Simulation summary

crystal; symmetry; case; functional; remark; result
(100)-oriented Ag2As2BrP surface; Pmn2_1, No. 31; slab thickness = 7.4 Å; GGA-PBE; doubtful: the cells may differ in a second way, such as a distortion that only some of them made, so their differences needn't come from the stated change; "mean distance to the nearest neighbour 2.462 Å; distance between the film's outermost nuclei 6.679 Å; shortest distance between two atoms 2.275 Å"
NbTiN2; P-3m1; (10-10) surface, 7.6 Å film; GGA-PBEsol; -; "mean distance to the nearest neighbour 2.083 Å; distance between the film's outermost nuclei 6.234 Å; shortest distance between two atoms 1.987 Å"
BiIn2Sb; -; film with its surfaces parallel to the (11-20) planes, ~7 Å thick ({110} of the parent cubic lattice), outermost Bi replaced by As; GGA-PBE; -; "mean distance to the nearest neighbour 2.803 Å; height between the outermost atoms 5.168 Å; distance from a replaced site to the nearest atom of the rest of the film 2.714 Å"
hafnium silicate (HfSiO4); Pmn2_1, No. 31; (100) surface, slab thickness = 8.9 Å; GGA-PBEsol; -; "mean distance to the nearest neighbour 1.790 Å; distance between the film's outermost nuclei 7.992 Å; shortest distance between two atoms 1.624 Å"